Sr₄Mg₄GaSn₃ (Pm)
functional: r²SCAN
density of states within about 0.4 eV of the Fermi level: 0.307 states/eV per atom
energy of mixing from SrMgSn and SrMgGa in the Pnma structure: 4.996 meV/atom

CaMg2Ir (Cmcm), In substituting for Mg, 1 in 16
functional: r²SCAN+SOC
density of states within about 0.4 eV of the Fermi level: 0.441 states/eV per atom

Pd₈Te₇Cl (Pmm2), middle dopant pair
functional: MS0
density of states within about 0.4 eV of the Fermi level: 0.529 states/eV per atom

Sr₂MgPd₄Si₃ (P-4m2), neutral Si self-interstitial (Siᵢ), simulation box of 40 atoms
functional: r²SCAN+SOC
density of states within about 0.4 eV of the Fermi level: 0.432 states/eV per atom

IrCo₆Pt (Pmmm), neutral Pt vacancy (VPt), simulation box of 32 atoms
functional: MS-B86bl
density of states within about 0.4 eV of the Fermi level: 0.920 states/eV per atom
spin polarisation near the Fermi level: -40.87 %
net spin moment of the cell: 46.43 μB
largest spin moment on one atom: 1.892 μB

HfZr₄CN₄ (I4mm), substitutional As on the N site (AsN) (site 2 of 4), 1 in every 20 substituted
functional: HSE
density of states within about 0.4 eV of the Fermi level: 0.236 states/eV per atom

Zr2Pd9Zn (P4/mmm), Sc substituting for Zr, 1 in 4
functional: mBEEF
density of states within about 0.4 eV of the Fermi level: 0.564 states/eV per atom

La₅Ni₂Sb (Fmmm), substitutional Bi on the Sb site (BiSb), 1 in every 4 substituted
functional: HSE
density of states within about 0.4 eV of the Fermi level: 0.890 states/eV per atom

ScHfIr2 (P4/mmm), Ag substituting for Ir, 1 in 16
functional: GGA-PBEsol
density of states within about 0.4 eV of the Fermi level: 0.588 states/eV per atom

Ca₃RhZn₃ (P-1)
functional: r²SCAN
density of states within about 0.4 eV of the Fermi level: 0.561 states/eV per atom

TiMoCu (P4/nmm), neutral Cu on the Ti site (CuTi), simulation box of 24 atoms
functional: r²SCAN
density of states within about 0.4 eV of the Fermi level: 0.595 states/eV per atom

SrPd₄Si (Pmma)
functional: GGA-PBEsol
density of states within about 0.4 eV of the Fermi level: 0.344 states/eV per atom

BaAgGaGe₂ (I-4m2), substitutional Pb on the Ga site (PbGa), 1 in every 5 substituted
functional: GGA-PBEsol
density of states within about 0.4 eV of the Fermi level: 0.340 states/eV per atom

NpAl3 (Pm-3m), Zr substituting for Np, 1 in 8
functional: PBEsol+SOC
remark: not the ground state
density of states within about 0.4 eV of the Fermi level: 1.266 states/eV per atom
net spin moment of the cell: 23.42 μB
largest spin moment on one atom: 3.127 μB
largest orbital moment on one atom, in size: 3.100 μB

ZrCuGe₂ (P4/nmm)
functional: GAM
density of states within about 0.4 eV of the Fermi level: 0.344 states/eV per atom

Nb5Ru (P4/mmm), neutral Nb vacancy (site 3 of 3), 24-atom cell
functional: HSE
density of states within about 0.4 eV of the Fermi level: 0.684 states/eV per atom